With optB88-vdW, we obtain for titanium(IV) nitride (#62) (remark: doubtful: it includes the strain energy of another functional's geometry) an energy of formation of -1.59 eV per atom.
Calculations on ordered In0.2Ga0.4Al0.4As (#44) with PBEsol yield a mean electron mass of 0.05 electron masses.